First-principles data

crystal; space group; system; functional; remark; result
bare W(110) versus amorphous Si3N4 with 4.3 NH2 and 4.3 NH per nm²; -; "initial uptake of bis(cyclopentadienyl)dimethylhafnium after the inhibitor butanal (100 Pa; a layer with a one-molecule gap in each cell wherever it stays), precursor partial pressure 10 Pa"; transition-state theory on optB88-vdW//r2SCAN+rVV10 (no better than guessing on published processes); "r2SCAN+rVV10 missed its lab check on sticking probabilities; first steps on ideal surfaces, not a film's selectivity; one patch of a glass that a learned potential made; the limits are for a further step that takes 1 s or no time; the slab has a lower form; this approach missed its lab check on selectivity; uptake on W(110) is rough"; "lower bound on the base-10 logarithm of the uptake rate on W(110) relative to Si3N4 at 350 °C 1.4; upper estimate of log10 of the uptake rate on W(110) relative to Si3N4 at 350 °C 4.3"
imidazole adsorbed on amorphous Al2O3 with 7.2 OH per nm²; -; adsorbed without dissociation, 0.90/nm²; HSE06-D3//r2SCAN+rVV10; "not checked against measurements; one small patch, and a learned potential made the glass; the surface is metastable, as it has a lower form"; ΔE_ads (negative means binding) -1.52 eV
amorphous In-Zn-O with In:Zn = 1:3; -; "O atom (bonded to 1 In and 3 Zn; 3.89 Å from the defect) at an O vacancy (charge 0; the missing O was bonded to 1 In and 3 Zn; nearest metals Zn at 1.7 Å, In at 1.9 Å, Zn at 1.9 Å, Zn at 2.2 Å and Zn at 3.0 Å)"; r²SCAN; "not checked against measurements; a learned potential made the glass; it may ionize in a larger cell; with the core hole its sign may differ"; "O 1s binding energy shift without final-state effects, relative to the O average in the defect-free film -0.28 eV; change in the atom's initial-state O 1s binding energy on introducing the defect 0.00 eV"
MeC(NMe)2* + CH3CH2OH* → MeC(NMe)(NHMe)* + CH3CH2O* on Ir(111); -; HMe-amd: N,N'-dimethylacetamidine, Me-amd: N,N'-dimethylacetamidinate; RPBE//rev-vdW-DF2; the top lies below the separated reactants or products; activation barrier from reactants adsorbed at infinite separation 0.59 eV
one Sc atom on free-standing monolayer 1H-NbS2 with one S vacancy in the upper face; -; where it lands from above, in a periodic sheet of 47 atoms; rev-vdW-DF2; -; Φ (atom side) 5.02 eV
tetragonal hafnium oxide; -; nickel at an interstitial site (Ni(i)); G0W0@r2SCAN + r2SCAN relaxation energies; "a lower state may be missing; less sure for a partly filled d or f shell; the host's gap may be too narrow; a doubtful quasiparticle; not converged with the cell's size; not checked against measurements"; (+/0) thermodynamic transition level above the valence band edge 5.03 eV
4H-silicon carbide; -; pair made of the carbon self-interstitial and hydrogen at an interstitial site (C(i)–H(i)), 4H polytype, charge +1, Cs symmetry, local vibrational mode: the highest of 6, mainly a stretch of C-H; r²SCAN; -; "Δω_harm (H→D at the defect) -790.8 cm⁻¹; ν(H)/ν(D) (harmonic, H → D at the defect) 1.366; harmonic isotopic shift Δν relative to ¹²C on ¹³C labeling of the defect's C atom -7.7 cm⁻¹"
HfO2 (orthorhombic, (100) orientation) on SiO2 (amorphous); -; "O atom (bonded to 2 Si at 1.60 to 1.61 Å with an angle of 151°; 5.5 Å from the defect's centre; 3.6 Å into the amorphous SiO2 from the interface) at interstitial O (charge 0; 6.2 Å into the amorphous SiO2 from the interface) in a stack"; HSE06 ΔSCF; "atoms' shifts narrowly missed their lab check; one small model of the interface"; O 1s core-level shift relative to the same atom in the defect-free structure 0.02 eV
α-cristobalite SiO2(101) slab with single (Q3) silanols at a coverage of 4.9 nm⁻²; -; "N atom (in C6H18N3Zr; bonded to 2 C and Zr; one of 3 alike) of the adsorbed product of the step O-H* + Zr(NMe2)4 → O-Zr(NMe2)3* + HNMe2, 0.61 nm⁻² coverage"; HSE06 ΔSCF on r2SCAN+rVV10 geometries; "its lab check passed, but had no case like this; the product may have lower forms"; BE(N 1s) relative to E_vac of the surface prior to adsorption (single-line experimental calibration) 403.16 eV
a-Ta2O5 with an OH site density of 4.7 sites/nm²; -; "bis(ethylcyclopentadienyl)ruthenium adsorbed on a full inhibitor layer of bis(dimethylamino)dimethylsilane (bound by SiMe2(NMe2)2 + H* → SiC4H12N* + C2H7N; 3.1 per nm²), less one molecule per cell,, 1.27 nm² surface unit cell"; r2SCAN+rVV10; "not checked against measurements; one patch of a glass that a learned potential made; the slab has a lower form"; E_ads of the molecule (negative = bound) -0.75 eV
single Cu adatom on the Al-terminated C2/m CuAl(110) surface; -; ideal bulk cut, most stable termination, unit cell with β = 125°; r²SCAN; "not checked against measurements; its lowest form is Cu on Al's site plus Al adatom; this ideal face wouldn't be stable in equilibrium"; effective formation energy E_f,eff at T = 300 °C, referenced to the stoichiometric bulk 0.24 eV
Si(111), with one H on each top Si atom; -; etch step (*Si)SiH2Cl + HF(g) → *SiH + SiH2ClF(g) (HF breaking the last Si-Si back bond), 1.15 nm² cell; ωB97M-V//r2SCAN+rVV10; not checked against measurements; "adsorption energy before reaction (negative if bound) -0.22 eV; ΔE (separated reactants → separated products) -1.09 eV; energy of reaction from the isolated reactants to the adsorbed products, without desorption -1.30 eV; product desorption energy 0.22 eV"
a-InGaZnO4 at a low density of 5.53 g/cm³; -; Ga atom (bonded to 4 O at 1.83 to 1.86 Å) (the lower in coupling of 2 such), non-defective cell, melt-quench realization 4; r2SCAN with semicore states; "such values missed their lab check; a learned potential made the glass"; ⁷¹Ga quadrupolar coupling constant C_Q -13.6 MHz
β-Si3N4 (0001) with surface densities of 6.0 nm⁻² for NH2 and 6.0 nm⁻² for NH; -; "Mo atom (in Cl3H3MoN2; bonded to N and 3 Cl, and to N of the surface) of the adsorbed product of the step N-MoCl4* + N2H4 → N-MoCl3(NHNH2)* + HCl (earlier: MoCl5 binds at N-H and loses Cl as HCl), 0.67 nm⁻² coverage"; PBEsol ΔSCF on r2SCAN+rVV10 geometries; "its lab check passed, but had no case like this; its calibration, in a metal, may not carry over; the product may have lower forms; about the mean of a spin-split line; functionals disagree widely; less sure for a transition metal in a compound"; BE(Mo 3d5/2) relative to E_vac of the surface prior to adsorption (single-line experimental calibration) 233.59 eV
clean (111) facet of Cu; -; "reaction RuO4 → RuO3* + O* at a full inhibitor layer of hexafluoroacetylacetone (enol) (bound by Hhfac → C5HO2F6* + ½ H2; 2.7 per nm²), less one molecule per cell,, in-plane cell area 1.48 nm², pressure of the gas 10 Pa"; transition-state theory on r2SCAN+rVV10; "not checked against measurements; an unconfirmed saddle; the inhibitors move aside, over an unknown barrier; the product can fall back, so it assumes a further step that takes 1 s; with estimated vibrations"; "log10 of the net rate per site in s⁻¹ at 150 °C, for this reaction in the absence of competing ones -5.7; log10 of the net rate per site in s⁻¹ at 250 °C, for this reaction in the absence of competing ones -4.5; log10 of the net rate per site in s⁻¹ at 350 °C, for this reaction in the absence of competing ones -3.6"
cubic Mo (molybdenum); No. 229; substitutional magnesium (MgMo); r²SCAN; -; "point-defect relaxation volume from a 216-site supercell calculation 0.7 Å3; shortest defect–Mo distance 2.78 Å; Bader net charge of the magnesium atom forming the defect 1.57 e"